First-principles data

[r2SCAN meta-GGA] Ta2O5 (space group C2, no. 5): refractive index for light polarized along the b axis = 2.190, refractive index for light polarized at θ = 72° from z and φ = 180° from x = 2.296, refractive index for light polarized at θ = 18° from z and φ = 0° from x = 2.531; vs experimental value: Ta2O5 (phase not stated): refractive index 2.24 (single crystal, at 514.5 nm)
[r2SCAN+rVV10] KGdS2 (space group R-3m): ΔEf = -2.2 eV/atom
[r2SCAN with spin–orbit coupling] HfSnSi2O7 (space group C2, no. 5), electron carriers: S at carrier concentration 1e+18 cm⁻³ and T = 900 K = -686 μV/K, S at carrier concentration 1e+19 cm⁻³ and T = 900 K = -488 μV/K, S at carrier concentration 1e+20 cm⁻³ and T = 900 K = -293 μV/K, S at carrier concentration 1e+21 cm⁻³ and T = 900 K = -118 μV/K
[r2SCAN meta-GGA] CuZn3InS5 (space group P1, no. 1): longitudinal e_max = 0.24 C/m2, effective d33 along the optimum direction = 2.7 pC/N, largest shear piezoelectric strain coefficient = 4.5 pC/N, hydrostatic piezoelectric strain coefficient (magnitude) = 0.7 pC/N, maximum longitudinal piezoelectric voltage coefficient = 31.6 mV m/N, largest squared electromechanical coupling coefficient for thickness vibration = 0.5 %
[r2SCAN with spin–orbit coupling] Na2PtH4 (space group I4/mmm, no. 139), holes in the valence band: S at carrier concentration 1e+18 cm⁻³ and T = 600 K = 794 μV/K, S at carrier concentration 1e+19 cm⁻³ and T = 600 K = 596 μV/K, S at carrier concentration 1e+20 cm⁻³ and T = 600 K = 397 μV/K, S at carrier concentration 1e+21 cm⁻³ and T = 600 K = 200 μV/K
[r2SCAN meta-GGA] La6WO12 (space group R-3, no. 148): electronic dielectric constant = 4.38, ionic dielectric constant = 21.8, index of refraction = 2.09, birefringence = 0.060, below-gap reflectance = 0.125, electronic polarizability volume = 38.5 Å³ per formula unit
[r2SCAN meta-GGA] Cu3TaSe2S2 (space group Cmm2), at 300 K: frequency ω at which the normalized cumulative κL reaches 50% = 38 cm^-1, frequency ω at which the normalized cumulative κL reaches 90% = 67 cm^-1
[r2SCAN meta-GGA] Rb2Li5B7O14 (space group Ama2, no. 40) (remark: signs depend on the cell's orientation): SHG coefficient d33 = 0.58 pm/V, SHG coefficient d32 = -0.42 pm/V, SHG coefficient d31 = -0.40 pm/V
[r2SCAN with spin–orbit coupling] Ca2MgMoO6 (space group P2_1/c, no. 14), holes in the valence band (remark: The holes are so heavy that they may hop rather than move in bands, which the calculation assumes): maximum power factor per unit relaxation time (PF/τ) at 300 K = 9.9 ×10¹⁰ W/(m K² s), maximum power factor per unit relaxation time (PF/τ) at 600 K = 12 ×10¹⁰ W/(m K² s), maximum power factor per unit relaxation time (PF/τ) at 900 K = 15 ×10¹⁰ W/(m K² s)
[r2SCAN with spin–orbit coupling] PdGeS3 (space group C2/m) (remark: The undoped crystal's own electrons and holes change the coefficient by 10 μV/K or more up to 10¹⁸ per cm³ at 900 K, and the second set's often at heavier doping and lower temperature too. Those values hang on the gap, and on giving electrons and holes the same relaxation time. r2SCAN usually makes a gap too narrow. HSE06 gives these bands a gap of 2.22 eV): Seebeck coefficient at zero doping and 900 K with 1/τ(E) ∝ DOS(E) = -559 μV/K
[r2SCAN with spin–orbit coupling] SnS2 (space group R-3m): intrinsic electron or hole concentration at 900 K = 1.3e+16 cm^-3
[r2SCAN+rVV10] FeNbTe3 (space group P2_1/m, no. 11), T = 600 K: frequency ω at which the normalized cumulative κL reaches 50% = 38 cm^-1, frequency ω at which the normalized cumulative κL reaches 90% = 78 cm^-1
[HSE06 with spin–orbit coupling] La2GeI2 (space group R-3m, no. 166), holes in the valence band: S at carrier concentration 1e+18 cm⁻³ and T = 600 K = 160 μV/K, S at carrier concentration 1e+19 cm⁻³ and T = 600 K = 515 μV/K, S at carrier concentration 1e+20 cm⁻³ and T = 600 K = 340 μV/K, S at carrier concentration 1e+21 cm⁻³ and T = 600 K = 174 μV/K
[r2SCAN meta-GGA] Ga2Al2GeO8 (space group C2/m, no. 12), T = 300 K: v_median of heat carriers along the axis of smallest κ = 3.3 km s⁻¹, τ_median of heat carriers along the axis of smallest κ = 24 ps
[r2SCAN+rVV10] BiInS3 (space group Ama2, no. 40): ΔEf = -0.6 eV/atom
[r2SCAN+U and HSE06] LiFeSe4O10 (space group Pnc2, no. 30): highest thickness-shear piezoelectric coupling K² = 0.1 %, maximum effective transverse piezoelectric coefficient e31,f = 0.16 C/m2, maximum energy harvesting figure of merit = 0.27 GPa